Sc5AgS8 (F-43m, cubic) by SevenNet-l3i5 (machine-learned potential) => speed of sound (longitudinal, polycrystalline) 5.565 km s⁻¹, transverse elastic wave velocity in the polycrystal 2.479 km s⁻¹, Debye temperature from elastic constants 296.0 K
Sr2RuAlO6 (Fm-3m, cubic) by MACE-MPA-0 (machine-learned potential) (remark: not the ground state) => speed of sound (longitudinal, polycrystalline) 6.884 km s⁻¹, transverse elastic wave velocity in the polycrystal 3.820 km s⁻¹, Debye temperature from elastic constants 556.6 K